Calculated properties

PBE0-D3(BJ)//ωB97X-D3(BJ) run on gas-phase ion-pair formation e⁻ + MoOCl(NEt2) → MoCl(NEt2)⁺ (rearranged) + O⁻ + e⁻ (remark: not checked against measurements; a ground state's spin is unsure) finished: reaction threshold energy from thermochemistry at 0 K = 11.50 eV
CCSD(T)//ωB97X-D3(BJ) run on loss of H⁻ from GaH2Cl on gas-phase electron attachment to leave neutral GaHCl (remark: not checked against measurements) finished: reaction threshold energy from thermochemistry at 0 K = 2.63 eV
B2GP-PLYP-D3(BJ)//ωB97X-D3(BJ) run on gas-phase dissociative electron attachment e⁻ + TeHPh → TeH + Ph⁻ (remark: not checked against measurements) finished: reaction threshold energy from thermochemistry at 0 K = 1.66 eV
B2GP-PLYP-D3(BJ)//ωB97X-D3(BJ) run on gas-phase EI fragmentation pathway CFClBrI + e⁻ → CFClBr + I⁺ + 2e⁻ (remark: this method's mean absolute error is over its lab check's limit) finished: reaction threshold energy from thermochemistry at 0 K = 12.10 eV
ωB97M-V//ωB97X-D3(BJ) run on gas-phase dissociative electron attachment e⁻ + MoO(OEt) → Mo(OEt) + O⁻ (remark: not checked against measurements; unsure, as CCSD(T) disagrees) finished: reaction threshold energy from thermochemistry at 0 K = 5.16 eV
PBE0-D3(BJ)//ωB97X-D3(BJ) run on gas-phase dissociative electron attachment e⁻ + Co(CO)2(NO)(CNMe) → Co(CO)(NO)(CNMe)⁻ + CO, CNMe: methyl isocyanide (remark: not checked against measurements; the double hybrid and the other functionals disagree) finished: reaction threshold energy from thermochemistry at 0 K = 0.23 eV
CCSD(T)//ωB97X-D3(BJ) run on gas-phase DEA reaction GeH(OH)2 + e⁻ → Ge(OH)2⁻ + H (remark: not checked against measurements) finished: reaction threshold energy from thermochemistry at 0 K = 1.01 eV
CCSD(T)//ωB97X-D3(BJ) run on loss of F⁻ from CF2ClCF2Cl on gas-phase electron attachment to leave neutral CF2ClCFCl, parent molecule: 1,2-dichlorotetrafluoroethane (remark: not checked against measurements) finished: reaction threshold energy from thermochemistry at 0 K = 1.60 eV